beta-Si3N4 (P63/m), interstitial Rh, net spin 1 μB at charge 0 and 0 μB at charge -1 by DFT-r2SCAN (remark: such values missed their lab check) -> photoluminescence linewidth at 0 K for recombination of a conduction-band electron with the defect in charge state 0 0.46 eV
m-HfO2, Tc at the Hf position, net spin moment: 2 μB for charge +1, 3 μB for charge 0 by HISS (remark: the host also self-traps holes; such values missed their lab check) -> emission FWHM at 0 K for hole capture in charge state 0 0.48 eV
4H-SiC, complex formed by an interstitial H atom and a C-on-Si antisite defect, quasi-cubic Si site, spin moment 1 μB in charge state 0 and 0 μB in charge state -1 by DD-r²SCAN (remark: such values missed their lab check) -> emission FWHM at 0 K for hole capture in charge state -1 0.36 eV
c-Si, complex formed by an interstitial N atom and a substitutional Sb dopant, net spin moment: 0 μB for charge +2, 1 μB for charge +1 by DFT-HSE06 (remark: such values missed their lab check) -> photoluminescence linewidth at 0 K for recombination of a conduction-band electron with the defect in charge state +2 0.05 eV